Formula & Symmetry & Functional & Result \\
\hline
orthorhombic ScOAt & Pmmn, no. 59 & HSE06 hybrid DFT & computed least direct gap 2.67 eV \\
Pb3BeF8 & R3 & r2SCAN+rVV10 & formation energy -2.74 eV per atom \\
tetragonal CsBaIF$_{2}$ & I4mm, no. 107 & r2SCAN meta-GGA & net magnetic moment 0.00 μB per atom \\
orthorhombic Ti$_{2}$Nb$_{7}$S & Amm2, no. 38 & r2SCAN meta-GGA & spin polarisation of the current, negative for the minority spin 0.0 %; lowest plasma frequency of any direction 2.18 eV; highest plasma frequency of any direction 5.75 eV; resistivity times mean free path 8.4 10⁻¹⁶ Ω m²; product of resistivity and mean free path along the best axis 6.0 10⁻¹⁶ Ω m²; resistivity times mean free path, along the worst axis 39.9 10⁻¹⁶ Ω m² \\